[r2SCAN+rVV10] CePdI6 (P-31m): ΔE to next VB (same spin) = 0.00 eV
[r2SCAN] Sr2MgCu3Sn4 (No. 115): lightness in the CIE L*a*b* color space = 69, a* coordinate in CIELAB color space = 6, b* value = -5, C* (CIELAB color) = 8
[r2SCAN+rVV10] CuAt (I4/m): density ρ = 7.30 g/cm³
[r2SCAN] La2RuZn (No. 38): electronic DOS at the Fermi energy = 0.77 per eV per atom